DFT results

gallium nitride, P_N–Ca_Ga complex, charge 0, spin 1/2, about C3v symmetry, nucleus: Ga with 4 N at 1.91 to 2.01 Å, 5.11 Å from the atom with the most spin, mean of 3 alike
functional: DD-PBE0 on HSE06 geometries
remark: the isotropic part lacks core polarization
isotropic ⁶⁹Ga hyperfine coupling a: -4.60 MHz
axial ⁶⁹Ga hyperfine coupling b (A∥ = a + 2b): 0.85 MHz